Calculated properties

formula  space group  case  functional  remark  result  experimental value
Y$_{2}$VAsO$_{8}$  #119  point defect Vac$_{Y}^{0}$ (site 1 of 2), 36-atom host supercell, chemical potentials taken from the elemental phases  BEEF-vdW  doubtful: it includes the strain energy of another functional's geometry  formation energy 15.5 eV  -
Fe2Co3Pd3  P-1  -  DFT (r2SCAN)  doubtful: it relaxed to a cell whose proportions differ from the given one's by over 8%  volume 13 Å³/atom  -
Hf$_{4}$Sb$_{2}$AsP  #164  -  PET-OMAD-S (machine-learned potential)  -  elastic constant C44 116.7 GPa; Poisson's ratio (Hill average) 0.267; longitudinal speed of sound in a polycrystal 4.413 km/s; transverse speed of sound in a polycrystal 2.489 km/s; elastic Debye temperature 300.8 K  -
NiCl$_{2}$  #186  point defect S$_{Cl}$ (site 2 of 2), 1 out of 16  hybrid DFT (HSE06)  -  calculated widest gap near the Fermi level 2.236 eV; calculated gap between filled and empty levels 0.000 eV; net spin moment of the cell 15 μB; largest spin moment on one atom 1.635 μB  undoped NiCl2 (phase not stated): band gap 4.7 eV (charge-transfer gap)
Cs$_{2}$CaCl$_{2}$I$_{2}$  #139  point defect S$_{Cl}$, 1 out of 10  hybrid DFT (HSE06)  -  lattice constant a 5.525 Å; lattice constant c 19.33 Å; mean distance from the doped site to its 2 nearest neighbours 2.790 Å; change in volume per atom 0.385 %  -
BaPd$_{2}$Bi$_{3}$  #166  point defect C$_{i}^{0}$, 24 atoms/cell  DFT (r2SCAN)  -  largest shift of a host atom 0.320 Å  -
Pd12NiSn3  P4/mmm  -  DFT (r2SCAN)  -  density of states within about 0.4 eV of the Fermi level 0.804 states/eV per atom  -
GaSb  #166  (10$\bar{1}$1)-oriented surface, 11.1 Å thin film  PBEsol+D3(BJ)  doubtful: it includes the strain energy of another functional's geometry  surface energy 1.1 J/m2  -
Ta$_{4}$NbAu  #38  -  SevenNet-l3i5 (machine-learned potential)  -  formation energy 0.0 eV/atom  -
Au$_{8}$CuIn$_{2}$  #71  (001)-oriented surface, 17.7 Å thin film  DFT-PBEsol  -  density of states within about 0.2 eV of the Fermi level 0.337 states/eV per atom  -
Zr$_{3}$Ni  #63  point defect Cu$_{Ni}$, 1 out of 6  BEEF-vdW  -  density of states within about 0.4 eV of the Fermi level 1.123 states/eV per atom  -
Cd$_{3}$S$_{2}$Te  #186  (10$\bar{1}$0)-oriented surface, 7.4 Å thin film  DFT (LDA)  -  calculated smallest direct gap 0.862 eV  -